DFT results

crystal	symmetry	system	functional	remark	result
β-Si3N4	P63/m	C on Si's site, net spin 1 μB at charge -1 and 0 μB at charge -2	r²SCAN	one charge is never the lowest (negative U); such energies were too low in their lab check	vertical photoionization energy (electron release from charge -2) 3.32 eV; vertical emission energy if radiative (hole capture at charge -2) 1.67 eV
baddeleyite-type hafnium dioxide	-	Mg_Hf–V_O center, O site type: 3 × Hf at mean 2.08 Å, spin polarization 1 μB at q = +1 and 0 μB at q = 0	r²SCAN	one charge is never the lowest (negative U); the host also self-traps holes; such energies were too low in their lab check	vertical photoionization energy (hole release from charge +1) 1.32 eV